First-principles data

Mg<sub>2</sub>GeSiO<sub>6</sub> in R3
functional: SevenNet-l3i5 (machine-learned potential)
Hill-averaged shear modulus G<sub>H</sub>: 101.3 GPa
Hill Young's modulus E<sub>H</sub>: 254.7 GPa
C<sub>11</sub>: 358.7 GPa
C<sub>12</sub>: 131.7 GPa
C<sub>13</sub>: 75.33 GPa
C<sub>33</sub>: 306.3 GPa

PbCdTe<sub>2</sub> in P3m1, at 2 GPa
functional: GGA-PBE
conduction-band effective mass: 0.30 m_0

RuFeCTe in Pmn2<sub>1</sub>
functional: GGA-PBE
remark: not the ground state
density of states N(E) averaged over approximately E<sub>F</sub> ± 0.2 eV: 0.907 states/eV per atom
spin polarization around the Fermi energy: -37.78 %
maximum local spin moment: 1.407 μ_B

Hf2ZrTiSi4 in Pm, +1.5% biaxial strain in the (001) plane
functional: DFT-LDA
theoretical electronic band gap: 0.00 eV

TaSi<sub>4</sub>C<sub>5</sub> in R3m
functional: GGA-PBEsol
mass per unit volume: 5.301 g/cm^3
mean NN distance: 1.912 Å
lattice constant a: 3.126 Å
c-axis lattice parameter: 39.24 Å
mean distance d<sub>avg</sub> of the 4 nearest atoms from the Ta site: 2.059 Å

ZrVCN in P4/mmm, on the lattice of ZrNbCN
functional: HSE
remark: doubtful
maximum local spin moment: 1.650 μ_B

Cd2SSe in Cc
functional: SevenNet-0 (machine-learned potential)
energy difference ΔE with respect to the Pmc21 ordered configuration: 2.394 meV atom⁻¹

WO<sub>3</sub> in Pm-3m, +1.5% biaxial strain in the (110) plane
functional: GGA-PBEsol
lowest optical-branch frequency at the BZ center (negative for an imaginary mode): -364.2 cm⁻¹